Simulation summary

orthorhombic Pb7SSe4Te2 (space group #42), Pb-site Al (site 3 of 7), site fraction 1/14
functional: DFT (r2SCAN)
theoretical highest occupied to lowest unoccupied eigenvalue gap: 0.000 eV

trigonal AlAsGa5Sb5 (space group #156), Ga-site Cd (site 2 of 5), site fraction 1/15
functional: DFT (LDA)
remark: doubtful: it includes the strain energy of another functional's geometry
ΔE_sub: 0.8 eV

tetragonal strontium gold copper germanide SrAuCuGe2 (space group #119), Ge-site Sn, site fraction 1/10
functional: DFT (PBEsol)
ΔE_sub: 0.1 eV

cubic Al16Ni15Si (space group #225)
functional: DFT (LDA)
mean density of states in a window of roughly ±0.4 eV centred on E_F: 0.363 states/eV per atom

trigonal CN2O2Yb2 (space group #164), N-site Se, site fraction 1/8
functional: DFT (r2SCAN)
remark: doubtful
ΔE_sub: 1.2 eV

orthorhombic barium lead rhodium germanide BaPbRhGe2 (space group #42)
functional: LDA (VWN)
mean density of states in a window of roughly ±0.4 eV centred on E_F: 0.450 states/eV per atom

RhCu3Al6 (space group P3m1), (11-20) surface, 6.2 Å film
functional: DFT (PBEsol)
specific surface energy: 1.5 J/m^2

pyrite-type O2Ru, Ru-site Cu, site fraction 1/8
functional: AM05
mean density of states in a window of roughly ±0.4 eV centred on E_F: 0.598 states/eV per atom

rhombohedral magnesium vanadium oxide Mg3V2O8 (space group #166), (0001) surface plane, 9.1 Å thick film
functional: MS2
EA: 5.3 eV

tetragonal iron thallium selenide Fe2TlSe2 (space group #139), (100) surface plane, 7.2 Å thick film
functional: hybrid DFT (HSE06)
mean density of states in a window of roughly ±0.2 eV centred on E_F: 0.198 states/eV per atom
spin polarization near E_F: -99.58 %
largest local spin magnetic moment μ_spin: 3.269 μB

wurtzite-derived CdGeN2, (010) surface plane, 13.7 Å thick film
functional: HSEsol+SOC
remark: doubtful: it includes the strain energy of another functional's geometry
specific surface energy: 1.7 J/m^2

rhombohedral sodium scandium bismuth oxide NaScBi2O6 (space group #146), Bi-site Sb (site 1 of 2), site fraction 1/8
functional: DSH
theoretical widest band gap in the vicinity of the Fermi level: 2.440 eV
theoretical highest occupied to lowest unoccupied eigenvalue gap: 2.440 eV